Calculated properties

We ran r2SCANh on LaBi2O4Cl (P4/mmm) and found that its volume is 18 Å³ per atom.
We ran GGA-PBE on Pd7Ga2 (P-1) and found that its shear modulus is 28 GPa and its Young's modulus is 80 GPa.
We ran r²SCAN on TiNiSi-type NbOsSi and found that its calculated band gap is 0.0 eV.
When YbScAs (I4/mmm) is calculated with r2SCAN+rVV10, the volume is 23 Å³ per atom.
We ran GGA-PBE on CrHf2O5 (C2/m) and found that its net moment is 0.0 μB per atom.
We ran GGA-PBE on Bi2TeO6 (Cmce) and found that its density is 8.45 g/cm³ and its cohesive energy is 4.02 eV/atom.
When MgNi2O4 (Fd-3m) is calculated with r²SCAN, the volume is 10 Å³ per atom.
We ran r²SCAN on CsInO2 (P4/nmm) and found that its net moment is 0.0 μB per atom.
We ran r²SCAN on CaCoPt2Si2 (Cmmm) and found that its volume is 16 Å³ per atom.
We ran r²SCAN on Rb2Ca2O3(O2)5 (Pm) and found that its volume is 15 Å³ per atom.
When LaCBr (C2/m) is calculated with r²SCAN, the volume is 26 Å³ per atom.
We ran r²SCAN on FeIrO3 (R3c) and found that its net moment is 0.0 μB per atom.
We ran HSE on Sr3CdTa8O24 (Pm) and found that its volume is 13 Å³ per atom.
When Lu2ZnZrO6 (P21/c) is calculated with HSE, the calculated band gap is 5.8 eV.
We ran r²SCAN on Cs2Sr3Si8 (R-3m) and found that its net moment is 0.0 μB per atom.
When Cu7O8 (Immm) is calculated with r²SCAN, the density is 5.21 g/cm³, the cohesive energy is 3.99 eV/atom and the states at Fermi level is 0.181 per eV per atom.